Computed values

With LAK on r²SCAN geometries, we obtain for a Ga atom (bonded to 4 O; 2.33 Å from the defect) at interstitial H (charge -1; as a hydroxyl; nearest metals Ga at 2.3 Å, In at 2.4 Å, Ga at 2.4 Å, Ga at 2.6 Å and In at 3.0 Å) in glassy InGaZnO4 (remark: such values missed their lab check; a learned potential made the glass; metals trap two of the electrons, and in HSE06 such forms are almost never as stable as charge +1; includes a lasting rearrangement of the glass; the sign means little, as η is near 1) a ⁷¹Ga quadrupolar coupling constant C_Q of 25.9 MHz.

With RPBE//r²SCAN+rVV10, we obtain for the reaction O-H* + (O)2Hf(C5H5)(NMe2)* → (O)3Hf(C5H5)* + HNMe2 (later ligand exchange; following O-H* + HfCp(NMe2)3 → O-Hf(C5H5)(NMe2)2* + HNMe2 and then O-H* + O-Hf(C5H5)(NMe2)2* → (O)2Hf(C5H5)(NMe2)* + HNMe2; the grafted Hf is bonded to two O of the surface) on a-SiO2 with 4.1 OH/nm² (1.45 nm² surface cell) (remark: not checked against measurements; may be largely strain; one patch of a glass that a learned potential made) a reaction energy including product desorption of -0.18 eV, an E_rxn, adsorbed final state, no desorption of -0.38 eV and a ΔE_des of the gaseous product of 0.20 eV.

Calculations on a Cl atom (in Cl3Ti; bonded to Ti, and to Hf of the surface; one of 2 alike) of the adsorbed product of the step O-H* + TiCl4 → O-TiCl3* + HCl on hydroxylated monoclinic HfO2(-111), with 2.3 terminal OH and 2.3 bridging OH per nm² (coverage 0.76 per nm²) with PBEsol ΔSCF on r²SCAN+rVV10 geometries (remark: not checked against measurements; the product may have lower forms) yield a Cl 2p3/2 core-level shift with respect to Ti-bound Cl in gaseous TiCl4 of -2.10 eV.

Calculations on P atom adsorbed on the Ru(10-15) surface with rev-vdW-DF2 yield a Bader charge on the adsorbate (net) of -0.28 e, a work-function difference between the surface with and without the adsorbate, one adsorbate per 1.35 nm² of 0.06 eV and a highest harmonic wavenumber of the adsorbate of 290 cm⁻¹.

Calculations on an F atom (bonded to Si of the surface; accepting an H bond from F) of reacted XeF2 (split into Xe (with no bond to the surface), F (on Si) and HF (with H from the slab, with no bond to the surface)) on hydrogen-terminated silicon (111) with one hydrogen atom on each outermost silicon atom (surface coverage 0.87 nm⁻²) with PBEsol ΔSCF on r²SCAN+rVV10 geometries (remark: its lab check passed, but had no case like this; other products may be lower) yield a F 1s core ionization energy (relative to the vacuum level of the surface with no adsorbate, calibrated using one experimental peak) of 690.65 eV.